## amorphous SiO₂ with a surface OH density of 4.1 nm⁻², C atom (bonded to 3 H and Al; one of 2 alike) of intact adsorbed AlMe2Cl, adsorbed at a surface density of 0.69 × 10¹⁴ per cm²
r²SCAN ΔSCF on r²SCAN+rVV10 geometries results
remark: not checked against measurements; one small patch, and a learned potential made the glass; the surface is metastable, as it has a lower form
C 1s XPS chemical shift vs. gas-phase Al(CH3)2Cl (its C bonded to 3 H and Al): -1.40 eV
initial-state part of the C 1s shift (relative to C bonded to 3 H and Al in gaseous AlMe2Cl): -0.91 eV
final-state (screening) part of the C 1s shift (relative to C bonded to 3 H and Al in gaseous AlMe2Cl): -0.49 eV

## bare monoclinic HfO2(-111), C atom (bonded to H, O and 2 C) of intact adsorbed iPrOH, coverage 0.76 per nm²
PBEsol ΔSCF on r²SCAN+rVV10 geometries results
remark: not checked against measurements
core-level C 1s binding-energy shift (relative to C bonded to H, O and 2 C in gaseous iPrOH): -0.41 eV

## bare (0001)-oriented ruthenium surface, C atom (in C2H5; bonded to 2 H and C, and to 3 Ru of the surface) of reacted GaEt3 (split into C2H5Ga (on Ru) and 2 × C2H5 (on Ru)), adsorbed at a surface density of 0.99 × 10¹⁴ per cm²
RPBE ΔSCF on r²SCAN+rVV10 geometries results
remark: not checked against measurements; other products may be lower
core-level C 1s binding-energy shift (relative to C bonded to 2 H, C and Ga in gaseous GaEt3, after adding the adsorbate-free surface's work function): -0.07 eV

## Ir(111) surface with a 1/4 ML (2×2) oxygen overlayer in fcc hollow sites, C atom (in C9H15Pt; bonded to 2 H and C, and to Ir of the surface) of the adsorbed product of the step Pt(MeCp)Me3 → C9H15Pt* + H* (Pt(MeCp)Me3 dissociates at a C-H bond of the ring's methyl), adsorbed at a surface density of 0.98 × 10¹⁴ per cm²
PBEsol ΔSCF on r²SCAN+rVV10 geometries results
remark: not checked against measurements; the product may have lower forms
core-level C 1s binding-energy shift (relative to C bonded to 3 H and C in gaseous Pt(MeCp)Me3, after adding the adsorbate-free surface's work function): -1.37 eV

## bare (0001) surface of α-Al₂O₃, C atom (in C4H10AlO; bonded to 3 H and Al, and to Al of the surface) of reacted AlMe2(OiPr) (split into C4H10AlO (on Al and O) and CH3 (on Al)), adsorbed at a surface density of 0.73 × 10¹⁴ per cm²
r²SCAN ΔSCF on r²SCAN+rVV10 geometries results
remark: not checked against measurements; other products may be lower
C 1s core-level shift with respect to C bound to 3 H and Al in gaseous dimethylaluminum isopropoxide: 0.14 eV
initial-state part of the C 1s shift (relative to C bonded to 3 H and Al in gaseous AlMe2(OiPr)): 1.20 eV
final-state (screening) part of the C 1s shift (relative to C bonded to 3 H and Al in gaseous AlMe2(OiPr)): -1.06 eV

## Cl-capped Si(111) with Cl bonded 1:1 to the top-layer Si atoms, C atom (in C2H6In; bonded to 3 H and In; one of 2 alike) of reacted InMe3 (split into C2H6ClIn (with Cl from the slab, with no bond to the surface) and CH3 (on Si)), adsorbed at a surface density of 0.87 × 10¹⁴ per cm²
PBEsol ΔSCF on r²SCAN+rVV10 geometries results
remark: not checked against measurements; other products may be lower
C 1s core-level shift relative to C bonded to 3 H and In in gas-phase InMe3: -0.58 eV

## bare (110)-oriented molybdenum surface, C atom (bonded to 3 H and Hf, and to 2 Mo of the surface) of intact adsorbed HfCp2Me2, adsorbed at a surface density of 0.89 × 10¹⁴ per cm²
RPBE ΔSCF on r²SCAN+rVV10 geometries results
remark: not checked against measurements; partly dissociated, with a bond stretched by over 18%; at best metastable, as a reacted form is lower
core-level C 1s binding-energy shift (relative to C bonded to 3 H and Hf in gaseous HfCp2Me2, after adding the adsorbate-free surface's work function): 0.57 eV

## 4H-carborundum, boron-phosphorus pair (B_Si–P_Si), 4H polytype, charge 0, on the Si site with 4 C at 1.89 to 1.90 Å and the Si site with 4 C at 1.88 to 1.89 Å, atom: C with 1 P at 1.82 Å, 1 B at 1.84 Å and 2 Si at 1.91 Å, 1.8 Å from the defect
r²SCAN ΔSCF results
remark: such values missed their lab check
C 1s core-level shift relative to the same site in the perfect crystal: 0.51 eV
C 1s BE shift referenced to the mean over C sites in the pristine host: 0.49 eV
initial-state contribution to the C 1s core-level shift relative to the same site in the perfect crystal: 0.63 eV
screening contribution to the C 1s binding-energy shift with respect to the corresponding site in the pristine crystal: -0.12 eV

## bare AlN(10-10), C atom (bonded to 3 H and Si; C-Si 1.85 Å) of intact adsorbed SiMe2(NMe2)2, coverage 1.08 per nm²
PBEsol ΔSCF on r²SCAN+rVV10 geometries results
remark: not checked against measurements; at best metastable, as a reacted form is lower
ΔBE(C 1s) relative to C bonded to 3 H and 1 Si in Me2Si(NMe2)2(g): 0.33 eV

## clean RuAl(110) surface, C atom (bonded to O and Ru, and to 2 Ru and Al of the surface; one of 3 alike) of intact adsorbed tricarbonyl(1,3-cyclohexadiene)ruthenium, adsorbed at a surface density of 1.00 × 10¹⁴ per cm²
r²SCAN ΔSCF on r²SCAN+rVV10 geometries results
remark: not checked against measurements
core-level C 1s binding-energy shift (relative to C bonded to O and Ru in gaseous Ru(chd)(CO)3, after adding the adsorbate-free surface's work function): -2.87 eV
initial-state part of the C 1s shift (relative to C bonded to O and Ru in gaseous Ru(chd)(CO)3, after adding the adsorbate-free surface's work function): 0.25 eV
final-state (screening) part of the C 1s shift (relative to C bonded to O and Ru in gaseous Ru(chd)(CO)3, after adding the adsorbate-free surface's work function): -3.12 eV

## NH₂/NH-terminated a-Si₃N₄ (4.3 NH₂ nm⁻², 4.3 NH nm⁻²), C atom (bonded to H, 2 C and Zr; one of 5 alike) of intact adsorbed ZrCp(NMe2)3, adsorbed at a surface density of 0.86 × 10¹⁴ per cm²
PBEsol ΔSCF on r²SCAN+rVV10 geometries results
remark: not checked against measurements; one small patch, and a learned potential made the glass; the surface is metastable, as it has a lower form; partly dissociated, with a bond stretched by over 18%; a bond of the surface opens
core-level C 1s binding-energy shift (relative to C bonded to H, 2 C and Zr in gaseous ZrCp(NMe2)3): -0.36 eV